BCl$_{3}$ adsorbed on the Cu (111) facet was studied in optB88-vdW//rev-vdW-DF2 (remark: the same calculation in rev-vdW-DF2 missed its lab check on binding energies), where its G$_{ads}$ (harmonic), 10 Pa, 200 °C equals 0.78 eV, its G$_{ads}$ (harmonic), 10 Pa, 300 °C equals 1.01 eV and its G$_{ads}$ (harmonic), 10 Pa, 400 °C equals 1.24 eV.
Within r²SCAN+rVV10//rev-vdW-DF2, NH$_{3}$(ads) on HfSi(210) (Si-term., b < c < a) (remark: the same calculation in rev-vdW-DF2 missed its lab check on binding energies) is found to have a G$_{ads}$ (harmonic), 10 Pa, 200 °C of -0.31 eV, a G$_{ads}$ (harmonic), 10 Pa, 300 °C of -0.10 eV and a G$_{ads}$ (harmonic), 10 Pa, 400 °C of 0.12 eV.